r²SCAN run on Ru3ZnSi2 [P4/mmm], (110) surface, 8.2 Å film finished: average nearest-neighbor distance ⟨d_NN⟩ = 2.470 angstrom, film thickness (nucleus to nucleus) = 6.277 angstrom, minimum interatomic distance = 2.414 angstrom
PBEsol run on EuIrSn2 (001) surface [Cmcm, no. 63], 3.7 Å film finished: average nearest-neighbor distance ⟨d_NN⟩ = 2.739 angstrom, film thickness (nucleus to nucleus) = 3.039 angstrom, minimum interatomic distance = 2.689 angstrom
HSE06 run on Sn2NiF6 [P-3], (10-10) surface, 20.3 Å film finished: average nearest-neighbor distance ⟨d_NN⟩ = 2.050 angstrom, film thickness (nucleus to nucleus) = 18.60 angstrom, minimum interatomic distance = 1.926 angstrom
r²SCAN run on InAl2NAs2 [Cm], (010) surface, 3.7 Å film finished: average nearest-neighbor distance ⟨d_NN⟩ = 2.052 angstrom, film thickness (nucleus to nucleus) = 3.059 angstrom, minimum interatomic distance = 1.784 angstrom